Computed values

Cu [Fm-3m], in tension along [110], other stresses relaxed by RPBE (remark: not checked against measurements) → ε$_{eng}$ at peak tensile stress 7.5 %